{"formula": "C_O near the a-HfO2/a-InGaZn4O7 interface", "case": "z = 6.2 Å into amorphous InGaZn4O7, with z = 0 at interface 1", "xc": "r2SCAN", "remark": "one site in one model; one charge is only metastable; includes a wider rearrangement of the stack; an unsure charge correction; the same calculation in HSE06 missed its lab check", "Fermi level above the amorphous InGaZn4O7 VBM at which charge states +6 and +5 have equal formation energy [eV]": 3.82}